[transition-state theory on HSE06-D3(BJ)//r2SCAN+rVV10 with a ωB97M-V cluster correction] Si(111) with one F on each top Si atom, etch step (*Si)3Si• + CH3Cl(g) → (*Si)3SiCl + CH3(g) (the dangling bond taking Cl from CH3Cl), 1.15 nm² surface cell (remark: r2SCAN+rVV10 missed its lab check on barriers; semilocal DFT tends to lower or remove radicals' barriers): base-10 logarithm of the forward rate per unoccupied site in s⁻¹, from the gas at 1 Torr, 25 °C = -0.9, base-10 logarithm of the forward rate per unoccupied site in s⁻¹, from the gas at 1 Torr, 250 °C = 0.9, base-10 logarithm of the forward rate per unoccupied site in s⁻¹, from the gas at 1 Torr, 600 °C = 2.0, log10 k (k in s⁻¹) at 25 °C, starting from the adsorbed state = 4.3, log10 k (k in s⁻¹) at 250 °C, starting from the adsorbed state = 7.9, log10 k (k in s⁻¹) at 600 °C, starting from the adsorbed state = 9.8